Computed values

cubic potassium sulfide (K₂S) [Fm3̄m] was studied in PBEsol, where its K0 equals 21 GPa.
Within MACE-MPA-0 (machine-learned potential), rhombohedral InGaNSb [R3m] is found to have a frequency of the lowest Γ-point optical mode (negative values denote imaginary frequencies) of 59.69 cm^-1.
orthorhombic Hf₃GeO₈ [Immm] was studied in PBEsol, where its arithmetic mean of the Voigt and Reuss shear moduli equals 105.4 GPa, its E_VRH equals 273.3 GPa, its frequency of the highest optical mode at Γ in the computed cell equals 815.0 cm^-1, its mixing energy relative to GeO₂ and HfO₂ in the P42/mnm structure equals 51.41 meV/atom, its polycrystalline Poisson's ratio ν (Hill average) equals 0.296 and its speed of sound (longitudinal, polycrystalline) equals 6.446 km/s.
Within TPSS, zircon-type hafnium silicate is found to have an orientationally averaged effective hole mass (harmonic average) of 2.342 m₀.
rock-salt MgSe [Fm-3m] was studied in HSE06@PBE, where its calculated E_gap equals 2.71 eV. In the lab, MgSe (zinc blende, F-43m) shows a band gap of 4.05 eV (300 K).
Within r²SCAN, molybdenum (Mo) is found to have an intrinsic resistivity at 300 K of 5.4 micro-ohm cm. Experiment gives it a resistivity of 5.2 μΩ cm (bcc, 273 K).
Within PBEsol, cubic ZrMo [Pm3̄m] (in the TiMo lattice) is found to have an average nearest-neighbor distance ⟨dNN⟩ of 2.708 Å and an average distance from the Zr site to its 8 nearest neighbors of 2.708 Å.
Within PET-OMat-S (machine-learned potential), tetragonal KLiTe [P4/nmm] is found to have an average lattice thermal conductivity at room temperature of 1.868 W/m-K, a 300 K lattice thermal conductivity (LTC) transverse to the c axis of 2.222 W/m-K, a lattice thermal conductivity in the c direction at room temperature of 1.160 W/m-K and a Tr(κL)/3 at room temperature with zero isotopic mass variance of 1.921 W/m-K.